DFT results

| crystal | symmetry | method | result |
|---|---|---|---|
| Y2CSb | R-3m | DFT (r2SCAN) | Y 4d orbital occupancy per atom 1.9; C 2p orbital occupancy per atom 3.4; occupied C 2p band center relative to the Fermi level -1.66 eV; Sb 5s orbital occupancy per atom 1.6; occupied Sb 5s band center relative to the Fermi level -9.26 eV; Sb 5p orbital occupancy per atom 3.6 |
| Ba2Zn2Ga | C2/m | DFT (r2SCAN) | Ga 4p orbital occupancy per atom 3.4; occupied Ga 4p band center relative to the Fermi level -1.57 eV |
| AgAl5 | Pmmm | DFT (r2SCAN) | Ag 4d orbital occupancy per atom 9.7; occupied Ag 4d band center relative to the Fermi level -5.96 eV; Al 3p orbital occupancy per atom 2.1; occupied Al 3p band center relative to the Fermi level -4.47 eV |
| Tl2Ag2GeTe4 | Fmm2 | r²SCAN+rVV10 | Tl 6s orbital occupancy per atom 1.9; thallium 6s band centre (filled states only, valence band top at zero) -5.16 eV; Tl 6p orbital occupancy per atom 1.1; Ag 4d orbital occupancy per atom 9.9; silver 4d band centre (filled states only, valence band top at zero) -4.24 eV; Ge 4s orbital occupancy per atom 1.4 |
| WFeB | Pnma | DFT (r2SCAN) | W 5d orbital occupancy per atom 4.9; occupied W 5d band center relative to the Fermi level -3.82 eV; Fe 3d orbital occupancy per atom 6.7; occupied Fe 3d band center relative to the Fermi level -3.08 eV; B 2p orbital occupancy per atom 2.8; occupied B 2p band center relative to the Fermi level -4.68 eV |
| SrGaSn | P6_3/mmc | DFT (r2SCAN) | Sn 5p orbital occupancy per atom 3.3; occupied Sn 5p band center relative to the Fermi level -2.57 eV |
| Ag4Te2Se | C2/m | DFT (r2SCAN) | Ag 4d orbital occupancy per atom 9.9; occupied Ag 4d band center relative to the Fermi level -4.42 eV; Te 5s orbital occupancy per atom 1.9; occupied Te 5s band center relative to the Fermi level -11.84 eV; Te 5p orbital occupancy per atom 4.4; occupied Te 5p band center relative to the Fermi level -3.39 eV |
| La3BiPO | P2_1/m | r²SCAN+rVV10 | La 5d orbital occupancy per atom 1.8; occupied La 5d band center relative to the Fermi level -2.92 eV; La 4f orbital occupancy per atom 0.2; occupied La 4f band center relative to the Fermi level -2.80 eV; Bi 6s orbital occupancy per atom 1.6; occupied Bi 6s band center relative to the Fermi level -10.65 eV |
| CuMgP2O7 | P-1 | r²SCAN+U | Cu 3d orbital occupancy per atom 9.2; copper 3d band centre (filled states only, valence band top at zero) -3.06 eV; P 3p orbital occupancy per atom 1.1; phosphorus 3p band centre (filled states only, valence band top at zero) -5.44 eV; O 2p orbital occupancy per atom 5.1; oxygen 2p band centre (filled states only, valence band top at zero) -3.00 eV |
| C5H9N2O4P | P2_1 | r²SCAN+rVV10 | O 2p orbital occupancy per atom 5.0; oxygen 2p band centre (filled states only, valence band top at zero) -3.52 eV; N 2p orbital occupancy per atom 3.9; nitrogen 2p band centre (filled states only, valence band top at zero) -6.00 eV |
| PtF5 | C2/c | r²SCAN+rVV10 | Pt 5d orbital occupancy per atom 7.1; platinum 5d band centre (filled states only, valence band top at zero) -4.53 eV; F 2p orbital occupancy per atom 5.4; fluorine 2p band centre (filled states only, valence band top at zero) -3.25 eV |
| YbTi2Al20 | Fd-3m | DFT (r2SCAN) | Al 3p orbital occupancy per atom 2.1; occupied Al 3p band center relative to the Fermi level -4.07 eV |
| C7H10I2N2OSe | P-1 | r²SCAN+rVV10 | C 2p orbital occupancy per atom 2.6; carbon 2p band centre (filled states only, valence band top at zero) -5.26 eV; H 1s orbital occupancy per atom 0.7; hydrogen 1s band centre (filled states only, valence band top at zero) -5.59 eV; O 2p orbital occupancy per atom 4.6; oxygen 2p band centre (filled states only, valence band top at zero) -3.72 eV |
| Rb3U2NpSe6 | C2/m | r²SCAN+rVV10 | Rb 4p orbital occupancy per atom 6.0; rubidium 4p band centre (filled states only, valence band top at zero) -12.30 eV; U 6d orbital occupancy per atom 1.9; U 5f orbital occupancy per atom 3.2; uranium 5f band centre (filled states only, valence band top at zero) -0.33 eV; Np 6d orbital occupancy per atom 1.9 |
| Ca3Ag2Al4 | C2/m | DFT (r2SCAN) | Ag 4d orbital occupancy per atom 9.8; occupied Ag 4d band center relative to the Fermi level -5.09 eV; Al 3p orbital occupancy per atom 2.8; occupied Al 3p band center relative to the Fermi level -1.98 eV |
| EuGdAuTe3 | P2_1/m | r²SCAN+rVV10 | Eu 5d orbital occupancy per atom 1.5; Eu 4f orbital occupancy per atom 6.9; occupied Eu 4f band center relative to the Fermi level -0.16 eV; Gd 5d orbital occupancy per atom 2.0; Gd 4f orbital occupancy per atom 7.1; occupied Gd 4f band center relative to the Fermi level -6.09 eV |
| Pd4Au | Immm | DFT (r2SCAN) | Pd 4d orbital occupancy per atom 9.3; occupied Pd 4d band center relative to the Fermi level -2.37 eV; Au 5d orbital occupancy per atom 9.7; occupied Au 5d band center relative to the Fermi level -4.02 eV |
| C8H12BiCu2I5N4 | P-1 | r²SCAN+rVV10 | Bi 6s orbital occupancy per atom 2.0; bismuth 6s band centre (filled states only, valence band top at zero) -10.80 eV; Bi 6p orbital occupancy per atom 2.0; bismuth 6p band centre (filled states only, valence band top at zero) -3.68 eV; Cu 3d orbital occupancy per atom 9.7; copper 3d band centre (filled states only, valence band top at zero) -0.81 eV |
| MnTeSe4 | P2/m | r²SCAN+rVV10 | Mn 3d orbital occupancy per atom 5.3; occupied Mn 3d band center relative to the Fermi level -3.55 eV; Te 5s orbital occupancy per atom 1.9; occupied Te 5s band center relative to the Fermi level -11.83 eV; Te 5p orbital occupancy per atom 3.2; Se 4p orbital occupancy per atom 4.4 |
| Cu2Au5Al | Pbam | DFT (r2SCAN) | Cu 3d orbital occupancy per atom 9.8; occupied Cu 3d band center relative to the Fermi level -2.52 eV; Au 5d orbital occupancy per atom 9.7; occupied Au 5d band center relative to the Fermi level -4.98 eV; Al 3p orbital occupancy per atom 2.6; occupied Al 3p band center relative to the Fermi level -4.71 eV |
| Ba2Pd3Sn | R-3m | DFT (r2SCAN) | Ba 5p orbital occupancy per atom 6.0; occupied Ba 5p band center relative to the Fermi level -14.03 eV; Pd 4d orbital occupancy per atom 9.5; occupied Pd 4d band center relative to the Fermi level -2.92 eV; Sn 5s orbital occupancy per atom 1.5; occupied Sn 5s band center relative to the Fermi level -7.75 eV |
| Ti7As2S2 | Imm2 | DFT (r2SCAN) | Ti 3d orbital occupancy per atom 3.1; occupied Ti 3d band center relative to the Fermi level -1.77 eV; As 4s orbital occupancy per atom 1.5; occupied As 4s band center relative to the Fermi level -11.85 eV; As 4p orbital occupancy per atom 3.9; occupied As 4p band center relative to the Fermi level -3.91 eV |
| Ca4LaPd2 | P21/m | DFT (r2SCAN) | La 5d orbital occupancy per atom 2.3; occupied La 5d band center relative to the Fermi level -1.53 eV; La 4f orbital occupancy per atom 0.1; occupied La 4f band center relative to the Fermi level -1.88 eV; Pd 4d orbital occupancy per atom 9.6; occupied Pd 4d band center relative to the Fermi level -3.14 eV |
| Y5Zn2Te | I4/mcm | DFT (r2SCAN) | Te 5p orbital occupancy per atom 4.5; occupied Te 5p band center relative to the Fermi level -4.53 eV |